Calculated properties

| Compound | Symmetry | System | Method | Remark | Result |
|---|---|---|---|---|---|
| Sc$_{2}$Ir | No. 227 | r2SCAN lattice parameters and atomic positions | LAK | - | resistivity–mean free path product, constant-λ approximation 29.1 ×10⁻¹⁶ Ω m² |
| Mg2Cu | Fddd | r2SCAN structure, axes a < b < c | DFT-PBEsol | - | resistivity–mean free path product for transport along a, constant-λ approximation 11.5 ×10⁻¹⁶ Ω m²; ρ₀λ product along b (constant mean free path approximation) 12.9 ×10⁻¹⁶ Ω m²; ρ₀λ product along c (constant mean free path approximation) 15.9 ×10⁻¹⁶ Ω m²; ρ×λ figure of merit (constant mean free path, from the isotropic average of the conductivity tensor) 13.2 ×10⁻¹⁶ Ω m² |
| WPt$_{2}$ | No. 71 | r2SCAN-relaxed structure, a < b < c | r2SCAN + SOC | - | resistivity–mean free path product for transport along a, constant-λ approximation 5.18 ×10⁻¹⁶ Ω m²; ρ₀λ product along b (constant mean free path approximation) 11.7 ×10⁻¹⁶ Ω m²; ρ₀λ product along c (constant mean free path approximation) 23.8 ×10⁻¹⁶ Ω m²; ρ×λ figure of merit (constant mean free path, from the isotropic average of the conductivity tensor) 9.37 ×10⁻¹⁶ Ω m² |
| LiCu$_{2}$Si | No. 225 | - | r2SCAN + SOC | not checked against measurements | resistivity–mean free path product, constant-λ approximation 9.11 ×10⁻¹⁶ Ω m² |
| D0a Cu$_{3}$Al | - | cell chosen so that a < b | r2SCAN + SOC | not checked against measurements | resistivity–mean free path product for transport along a, constant-λ approximation 6.78 ×10⁻¹⁶ Ω m²; ρ₀λ product along b (constant mean free path approximation) 8.59 ×10⁻¹⁶ Ω m²; ρ₀λ product along c (constant mean free path approximation) 7.95 ×10⁻¹⁶ Ω m²; orientation-averaged ρ₀λ figure of merit in the constant-mean-free-path approximation 7.70 ×10⁻¹⁶ Ω m² |
| Li$_{2}$CuSn$_{2}$ | No. 141 | r2SCAN lattice parameters and atomic positions | r2SCAN + SOC | - | resistivity–mean free path product for transport along a, constant-λ approximation 16.6 ×10⁻¹⁶ Ω m²; ρ₀λ product along c (constant mean free path approximation) 20.4 ×10⁻¹⁶ Ω m²; ρ×λ figure of merit (constant mean free path, from the isotropic average of the conductivity tensor) 17.7 ×10⁻¹⁶ Ω m² |
| TaNiTe2 | Pmna | r2SCAN structure, axes c < b < a | DFT-HSE06 | without dispersion, so weakly bound layers or chains may lie too far apart | resistivity–mean free path product for transport along a, constant-λ approximation 97.6 ×10⁻¹⁶ Ω m²; ρ₀λ product along b (constant mean free path approximation) 126 ×10⁻¹⁶ Ω m²; ρ₀λ product along c (constant mean free path approximation) 17.9 ×10⁻¹⁶ Ω m²; ρ×λ figure of merit (constant mean free path, from the isotropic average of the conductivity tensor) 40.5 ×10⁻¹⁶ Ω m² |
| L10 PtCd | - | r2SCAN lattice parameters and atomic positions | r2SCAN + SOC | - | resistivity–mean free path product for transport along a, constant-λ approximation 13.1 ×10⁻¹⁶ Ω m²; ρ₀λ product along c (constant mean free path approximation) 9.68 ×10⁻¹⁶ Ω m²; ρ×λ figure of merit (constant mean free path, from the isotropic average of the conductivity tensor) 11.7 ×10⁻¹⁶ Ω m² |
| Ca4Pd4Si3 | C2/c | r2SCAN structure, axes b < c < a | DFT-HSE06 | - | ρ×λ figure of merit (constant mean free path, from the isotropic average of the conductivity tensor) 31.3 ×10⁻¹⁶ Ω m² |
| β-WB | - | - | DFT-HSE06 | not checked against measurements | resistivity–mean free path product for transport along a, constant-λ approximation 9.57 ×10⁻¹⁶ Ω m²; ρ₀λ product along b (constant mean free path approximation) 7.96 ×10⁻¹⁶ Ω m²; ρ₀λ product along c (constant mean free path approximation) 5.64 ×10⁻¹⁶ Ω m²; orientation-averaged ρ₀λ figure of merit in the constant-mean-free-path approximation 7.36 ×10⁻¹⁶ Ω m² |
| Pd$_{5}$InAs | No. 123 | r2SCAN lattice parameters and atomic positions | DFT-PBEsol | - | resistivity–mean free path product for transport along a, constant-λ approximation 39.8 ×10⁻¹⁶ Ω m²; ρ₀λ product along c (constant mean free path approximation) 25.1 ×10⁻¹⁶ Ω m²; ρ×λ figure of merit (constant mean free path, from the isotropic average of the conductivity tensor) 33.3 ×10⁻¹⁶ Ω m² |
| CaAu$_{2}$Ge$_{2}$ | No. 139 | r2SCAN lattice parameters and atomic positions | DFT-r2SCAN | - | resistivity–mean free path product for transport along a, constant-λ approximation 17.5 ×10⁻¹⁶ Ω m²; ρ₀λ product along c (constant mean free path approximation) 10.5 ×10⁻¹⁶ Ω m²; ρ×λ figure of merit (constant mean free path, from the isotropic average of the conductivity tensor) 14.3 ×10⁻¹⁶ Ω m² |
| Nb$_{5}$B$_{6}$ | No. 65 | crystal structure from r2SCAN, cell edges a, c, b in order of increasing length | LAK | - | resistivity–mean free path product for transport along a, constant-λ approximation 11.6 ×10⁻¹⁶ Ω m²; ρ₀λ product along b (constant mean free path approximation) 12.6 ×10⁻¹⁶ Ω m²; ρ₀λ product along c (constant mean free path approximation) 13.9 ×10⁻¹⁶ Ω m²; ρ×λ figure of merit (constant mean free path, from the isotropic average of the conductivity tensor) 12.6 ×10⁻¹⁶ Ω m² |
| LaRu$_{4}$B$_{4}$ | No. 86 | r2SCAN lattice parameters and atomic positions | DFT-PBEsol | - | resistivity–mean free path product for transport along a, constant-λ approximation 21.4 ×10⁻¹⁶ Ω m²; ρ₀λ product along c (constant mean free path approximation) 14.3 ×10⁻¹⁶ Ω m²; ρ×λ figure of merit (constant mean free path, from the isotropic average of the conductivity tensor) 18.4 ×10⁻¹⁶ Ω m² |
| Sc$_{5}$Si$_{3}$ | No. 193 | r2SCAN lattice parameters and atomic positions | LAK | - | resistivity–mean free path product for transport along a, constant-λ approximation 33.6 ×10⁻¹⁶ Ω m²; ρ₀λ product along c (constant mean free path approximation) 29.9 ×10⁻¹⁶ Ω m²; ρ×λ figure of merit (constant mean free path, from the isotropic average of the conductivity tensor) 32.2 ×10⁻¹⁶ Ω m² |
| Y$_{6}$Pt$_{13}$Ga$_{4}$ | No. 229 | r2SCAN lattice parameters and atomic positions | DFT-r2SCAN | - | resistivity–mean free path product, constant-λ approximation 30.1 ×10⁻¹⁶ Ω m² |
| Mg$_{3}$In | No. 166 | r2SCAN lattice parameters and atomic positions | DFT-HSE06 | - | resistivity–mean free path product for transport along a, constant-λ approximation 13.0 ×10⁻¹⁶ Ω m²; ρ₀λ product along c (constant mean free path approximation) 12.4 ×10⁻¹⁶ Ω m²; ρ×λ figure of merit (constant mean free path, from the isotropic average of the conductivity tensor) 12.8 ×10⁻¹⁶ Ω m² |
| orthorhombic Mo$_{2}$NiB$_{2}$ | - | r2SCAN-relaxed structure, a < b < c | r2SCAN + SOC | - | resistivity–mean free path product for transport along a, constant-λ approximation 19.0 ×10⁻¹⁶ Ω m²; ρ₀λ product along b (constant mean free path approximation) 16.2 ×10⁻¹⁶ Ω m²; ρ₀λ product along c (constant mean free path approximation) 19.0 ×10⁻¹⁶ Ω m²; ρ×λ figure of merit (constant mean free path, from the isotropic average of the conductivity tensor) 18.0 ×10⁻¹⁶ Ω m² |
| LuSi | No. 63 | r2SCAN-optimized geometry with lattice parameters c < a < b | LAK | - | resistivity–mean free path product for transport along a, constant-λ approximation 45.6 ×10⁻¹⁶ Ω m²; ρ₀λ product along b (constant mean free path approximation) 31.4 ×10⁻¹⁶ Ω m²; ρ₀λ product along c (constant mean free path approximation) 7.48 ×10⁻¹⁶ Ω m²; ρ×λ figure of merit (constant mean free path, from the isotropic average of the conductivity tensor) 16.0 ×10⁻¹⁶ Ω m² |
| CaAg$_{2}$ | No. 74 | r2SCAN-relaxed structure, a < b < c | DFT-PBEsol | - | resistivity–mean free path product for transport along a, constant-λ approximation 12.1 ×10⁻¹⁶ Ω m²; ρ₀λ product along b (constant mean free path approximation) 19.1 ×10⁻¹⁶ Ω m²; ρ₀λ product along c (constant mean free path approximation) 15.8 ×10⁻¹⁶ Ω m²; ρ×λ figure of merit (constant mean free path, from the isotropic average of the conductivity tensor) 15.1 ×10⁻¹⁶ Ω m² |
| B2 TiRh | No. 221 | - | LAK | not checked against measurements; the lattice has imaginary phonons at 295 K in one or more functionals | resistivity–mean free path product, constant-λ approximation 5.42 ×10⁻¹⁶ Ω m² |
| Hf$_{2}$Ni$_{2}$Sn | No. 136 | r2SCAN lattice parameters and atomic positions | LAK | - | resistivity–mean free path product for transport along a, constant-λ approximation 35.3 ×10⁻¹⁶ Ω m²; ρ₀λ product along c (constant mean free path approximation) 22.8 ×10⁻¹⁶ Ω m²; ρ×λ figure of merit (constant mean free path, from the isotropic average of the conductivity tensor) 29.8 ×10⁻¹⁶ Ω m² |
| Ag$_{2}$ScAl | No. 225 | r2SCAN lattice parameters and atomic positions | DFT-HSE06 | - | resistivity–mean free path product, constant-λ approximation 14.8 ×10⁻¹⁶ Ω m² |
| Nb$_{3}$Ni$_{2}$Si | No. 227 | r2SCAN lattice parameters and atomic positions | LAK | - | resistivity–mean free path product, constant-λ approximation 28.7 ×10⁻¹⁶ Ω m² |
| AuTlSb | No. 33 | r2SCAN-optimized geometry with lattice parameters c < a < b | DFT-HSE06 | without dispersion, so weakly bound layers or chains may lie too far apart | resistivity–mean free path product for transport along a, constant-λ approximation 97.1 ×10⁻¹⁶ Ω m²; ρ₀λ product along b (constant mean free path approximation) 47.2 ×10⁻¹⁶ Ω m²; ρ₀λ product along c (constant mean free path approximation) 77.7 ×10⁻¹⁶ Ω m²; ρ×λ figure of merit (constant mean free path, from the isotropic average of the conductivity tensor) 67.6 ×10⁻¹⁶ Ω m² |
| Zr$_{3}$Cu$_{4}$Si$_{6}$ | No. 139 | r2SCAN lattice parameters and atomic positions | r2SCAN + SOC | - | resistivity–mean free path product for transport along a, constant-λ approximation 19.1 ×10⁻¹⁶ Ω m²; ρ₀λ product along c (constant mean free path approximation) 52.5 ×10⁻¹⁶ Ω m²; ρ×λ figure of merit (constant mean free path, from the isotropic average of the conductivity tensor) 24.2 ×10⁻¹⁶ Ω m² |
| LaIr$_{4}$B$_{4}$ | No. 86 | r2SCAN lattice parameters and atomic positions | DFT-r2SCAN | - | resistivity–mean free path product for transport along a, constant-λ approximation 54.2 ×10⁻¹⁶ Ω m²; ρ₀λ product along c (constant mean free path approximation) 15.7 ×10⁻¹⁶ Ω m²; ρ×λ figure of merit (constant mean free path, from the isotropic average of the conductivity tensor) 29.8 ×10⁻¹⁶ Ω m² |
| Sr$_{2}$Au$_{6}$Zn$_{3}$ | No. 167 | r2SCAN lattice parameters and atomic positions | DFT-PBEsol | - | resistivity–mean free path product for transport along a, constant-λ approximation 17.9 ×10⁻¹⁶ Ω m²; ρ₀λ product along c (constant mean free path approximation) 16.6 ×10⁻¹⁶ Ω m²; ρ×λ figure of merit (constant mean free path, from the isotropic average of the conductivity tensor) 17.5 ×10⁻¹⁶ Ω m² |
| BaPdAs | No. 187 | r2SCAN lattice parameters and atomic positions | DFT-r2SCAN | without dispersion, so weakly bound layers or chains may lie too far apart | resistivity–mean free path product for transport along a, constant-λ approximation 12.9 ×10⁻¹⁶ Ω m²; ρ₀λ product along c (constant mean free path approximation) 111 ×10⁻¹⁶ Ω m²; ρ×λ figure of merit (constant mean free path, from the isotropic average of the conductivity tensor) 18.3 ×10⁻¹⁶ Ω m² |
| antifluorite Rh$_{2}$As | - | - | DFT-r2SCAN | not checked against measurements | resistivity–mean free path product, constant-λ approximation 10.3 ×10⁻¹⁶ Ω m² |
| LiIr | No. 187 | r2SCAN lattice parameters and atomic positions | LAK | - | resistivity–mean free path product for transport along a, constant-λ approximation 5.46 ×10⁻¹⁶ Ω m²; ρ₀λ product along c (constant mean free path approximation) 935 ×10⁻¹⁶ Ω m²; ρ×λ figure of merit (constant mean free path, from the isotropic average of the conductivity tensor) 8.16 ×10⁻¹⁶ Ω m² |
| Ti$_{2}$Rh | No. 139 | r2SCAN lattice parameters and atomic positions | DFT-HSE06 | - | resistivity–mean free path product for transport along a, constant-λ approximation 13.1 ×10⁻¹⁶ Ω m²; ρ₀λ product along c (constant mean free path approximation) 25.0 ×10⁻¹⁶ Ω m²; ρ×λ figure of merit (constant mean free path, from the isotropic average of the conductivity tensor) 15.6 ×10⁻¹⁶ Ω m² |